Formula & Space group & Case & expt. & Theory & Result \\
\hline
Mg9(CN2)7(OH)2F2 & P-3m1 & start: r²SCAN & - & G0W0 from r²SCAN & minimum direct band gap Eg (G0W0 on r2SCAN) 3.21 eV; direct QP gap minus fundamental QP gap (G_0W_0 from r2SCAN) 0.00 eV \\
In4Nb7Mo5O24 & Amm2 & - & - & r2SCAN & volume 15 Å^3/atom \\
LiRu3 & P-3m1 & - & - & r2SCAN & volume 14 Å^3/atom \\
NaW3C2N2 & R3m & - & - & r2SCAN & magnetic moment per atom 0.0 μB per atom \\
tristrontium tungstate & P21/c & - & - & r2SCAN & high-frequency dielectric constant ε∞ (r2SCAN) 3.91 \\
BaSrCaH4Cl2 & P4/nmm & - & - & r2SCAN & density ρ 3.33 g cm⁻³; ΔE vs. competing phases 38 meV atom⁻¹; atomization energy per atom 3.40 eV/atom \\
SrNiGa3 & I4mm & - & - & r2SCAN & bulk modulus B 72 GPa \\
Cs2Mg3HfSe6 & P21/c & - & - & r²SCAN+rVV10 & volume 29 Å^3/atom \\
HfNbC2 & R-3m & - & - & r2SCAN & formation energy -0.9 eV/atom \\
AcSCl & F-43m & - & - & r2SCAN & density ρ 5.56 g cm⁻³; ΔE vs. competing phases 26 meV atom⁻¹; atomization energy per atom 5.27 eV/atom \\
Au3InSn & Pmmn & - & - & r2SCAN & volume 21 Å^3/atom \\
Ba2RhH2 & I4/mmm & (001)-oriented surface & - & r²SCAN+rVV10 & γ_surf 0.3 J/m^2 \\
ordered Ba0.5Sr0.5Te & P4/mmm & (113)-oriented surface & - & r²SCAN+rVV10 & γ_surf 0.6 J/m^2 \\
dilanthanum trisulfide & Pnma & - & La2S3 (phase not stated): band gap 2.91 eV & HSE06 & calculated VBM–CBM gap 1.7 eV \\
Mg10Sb2Te7 & C2 & - & - & r²SCAN+rVV10 & magnetic moment per atom 0.0 μB per atom \\
GdLuAl2O6 & Pmn21 & - & - & HSE06 & calculated smallest direct gap 7.41 eV \\